Simulation summary

We ran r2SCAN+rVV10 on the band of the antisymmetric C-H stretch of CH2 bonded to two C (one mode per cell) at the reacting site after the step O-H* + Ru(EtCp)(dmpd) → O-Ru(EtCp)* + Hdmpd (dmpd = 2,4-dimethylpentadienyl) on hydroxylated monoclinic HfO2(-111), with 2.3 terminal OH and 2.3 bridging OH per nm² (1.3 nm² cell) (remark: such values missed their lab check in r2SCAN+rVV10; the product may have lower forms) and found that its harmonic wavenumber is 3040 cm-1, its anharmonic wavenumber (Morse estimate) is 2909 cm-1 and its harmonic wavenumber with D in place of H is 2249 cm-1. When the band of the antisymmetric deformation of CH3 bonded to Ga and Mo (the lower in wavenumber of 2 such; one mode per cell) at the reacting site after the step GaMe3 → GaMe2* + Me* on clean Mo(110) (in-plane cell area of 1.1 nm²) is calculated with r2SCAN+rVV10 (remark: such values missed their lab check in r2SCAN+rVV10; the product may have lower forms), the harmonic wavenumber is 1361 cm-1 and the harmonic wavenumber with D in place of H is 983 cm-1. We ran r2SCAN+rVV10 on the band of the Hf-O stretch of OH bonded to Hf (the highest in wavenumber of 3 such; one mode per cell) at the reacting site before the step Hf-O-H* + AlMe3 → Hf-O-AlMe2* + CH4 (earlier: HfCl4 binds at O-H and loses Cl as HCl, then H2O replaces the grafted group's Cl with OH, releasing HCl (three times)) on Q³ α-cristobalite SiO2(101) surface (4.9 SiOH nm⁻²) (in-plane cell area of 1.6 nm²) (remark: such values missed their lab check in r2SCAN+rVV10; less sure, as it couples to atoms that were held) and found that its harmonic wavenumber is 702 cm-1 and its harmonic wavenumber with D in place of H is 679 cm-1. When the H_{i}–H_{i} complex in rhombohedral perovskite LaAlO3 (charge 0, Ci symmetry, local vibrational mode: the highest of 5, mainly a stretch of H-H) is calculated with r2SCAN meta-GGA, the harmonic wavenumber is 3955 cm-1 and the harmonic wavenumber (D in place of H at both of the defect's H) is 2798 cm-1. We ran rev-vdW-DF2 on the band of the antisymmetric deformation of CH3 bonded to Al (4 modes per cell) at the reacting site before the step O-H* + O-AlMe2* → (O)2AlMe* + CH4 (earlier: AlMe3 monomer binds at O-H and loses Me as CH4) on OH-terminated amorphous InGaZnO4 (6.9 OH nm⁻²) (in-plane cell area of 1.2 nm²) (remark: such values missed their lab check in r2SCAN+rVV10; one small patch, and a learned potential made the glass) and found that its harmonic wavenumber (intensity-weighted mean) is 1412 cm-1. We ran r2SCAN meta-GGA on the P_{N}–N_{i} complex in alpha-GaN (charge -1, C1 symmetry, local vibrational mode: the 3rd highest of 3 found about its light atoms, shared by the defect's P and N, in a phonon gap) (remark: its lab check passed, but had no case like this) and found that its harmonic wavenumber is 389 cm-1 and its harmonic wavenumber (¹⁵N in place of ¹⁴N at the defect's N) is 385 cm-1. When the band of the Si-O stretch of OH bonded to Si (mixed with the motion of the slab's own bonds; 4 modes per cell) on Si(100)-(2×1):H,OH (one of each per dimer, OH at the same end of every dimer in a row) (in-plane cell area of 1.2 nm²) is calculated with r2SCAN+rVV10, the harmonic wavenumber (intensity-weighted mean) is 829 cm-1 and the harmonic wavenumber with D in place of H is 837 cm-1. We ran r2SCAN+rVV10 on the band of the antisymmetric deformation of CH3 bonded to Ir (mixed with the antisymmetric deformation of CH3 bonded to Ga; 2 modes per cell) at the reacting site after the step GaMe3 → GaMe2* + Me* on clean Ir(111) (in-plane cell area of 1.0 nm²) (remark: such values missed their lab check in r2SCAN+rVV10; the product may have lower forms) and found that its harmonic wavenumber (intensity-weighted mean) is 1430 cm-1 and its harmonic wavenumber with D in place of H is 1040 cm-1. When the band of the rock of NH2 bonded to Si (the higher in wavenumber of 2 such; 4 modes per cell) at the reacting site after the step N-MoF5* + N2H4 → N-MoF4(NHNH2)* + HF (earlier: MoF6 binds at N-H and loses F as HF; one surface proton had also moved) on (0001) surface of β-Si3N4 bearing 6.0 NH2 and 6.0 NH per square nanometer (in-plane cell area of 1.5 nm²) is calculated with rev-vdW-DF2 (remark: such values missed their lab check in r2SCAN+rVV10; the product may have lower forms), the harmonic wavenumber (intensity-weighted mean) is 891 cm-1. We ran r2SCAN+rVV10 on the band of the rock of CH3 bonded to C (mixed with the skeletal bend at CH bonded to two C and O; the 4th highest in wavenumber of 4 such; one mode per cell) at the reacting site after the step AlMe2(OiPr) → AlMe(OiPr)* + Me* on clean Ru(0001) (in-plane cell area of 1.0 nm²) (remark: such values missed their lab check in r2SCAN+rVV10; the product may have lower forms) and found that its harmonic wavenumber is 389 cm-1 and its harmonic wavenumber with D in place of H is 329 cm-1. When the band of the O-H stretch of hydrogen-bonded OH bonded to two Al (the higher in wavenumber of 2 such; one mode per cell) at the reacting site after the step O-H* + O-HfCl3* → (O)2HfCl2* + HCl (earlier: HfCl4 binds at O-H and loses Cl as HCl) on OH-terminated α-Al2O3(0001) with 15.3 bridging OH nm⁻² (in-plane cell area of 1.4 nm²) is calculated with rev-vdW-DF2 (remark: such values missed their lab check in r2SCAN+rVV10; the product may have lower forms), the harmonic wavenumber is 3509 cm-1. We ran DFT (PBEsol) on the band of the bend of CH bonded to three Si (mixed with the antisymmetric Si-C stretch of CH bonded to three Si; 4 modes per cell) at the reacting site before the step H* + H* → H2(g) (at two neighbouring atoms of a step's edge (C-H and C-H); with very narrow terraces) on H-terminated 4H-SiC(0001) with bilayer steps (in-plane cell area of 2.6 nm²) and found that its harmonic wavenumber (intensity-weighted mean) is 916 cm-1. When the Al_{Y}–O_{i} complex in cubic Y2O3 (charge +2, C1 symmetry, local vibrational mode: the 3rd highest of 3) is calculated with HSE06 at r2SCAN's lattice (remark: its lab check passed, but had no case like this; may lie within the host's longitudinal optical band), the harmonic wavenumber is 653 cm-1. When the band of the antisymmetric C-H stretch of CH3 bonded to Si (6 modes per cell) at the reacting site after the step O-H* + SiMe3(NMe2) → O-SiMe3* + HNMe2 on (OH + H)/GaAs(110) at full coverage (one OH atop each surface Ga, one H atop each surface As) (in-plane cell area of 1.4 nm²) is calculated with r2SCAN+rVV10 (remark: the product may have lower forms), the harmonic wavenumber (intensity-weighted mean) is 3084 cm-1, the anharmonic wavenumber (Morse estimate) is 2956 cm-1 and the harmonic wavenumber with D in place of H is 2281 cm-1.